Compound	Symmetry	Method	Remark	Magnetic moment per atom [μ_B/atom]
tetragonal Sm$_{2}$MgSi$_{2}$	P4/mbm	r²SCAN	4f moments left out	0.00
NaSn2As2	R-3m	r²SCAN+rVV10	-	0.00